We ran HSE06 on a missing O atom neighboring Hf replacing Si in alpha-quartz SiO2 [P3221, trigonal] (net spin 0 μB at charge +2 and 1 μB at charge +1, in a metastable form at charge +2) (remark: one charge is never the lowest (negative U); one vibration describes it poorly; such values missed their lab check) and found that its Huang Rhys factor (charge +2, from the geometry of charge +1) is 75, its effective phonon energy (charge +2, along the +2/+1 configuration coordinate) is 47 meV, its Huang Rhys factor (charge +1, from the geometry of charge +2) is 57, its effective phonon energy (charge +1, along the +2/+1 configuration coordinate) is 27 meV and its emission width at 0 K (electron capture at charge +2) is 0.49 eV.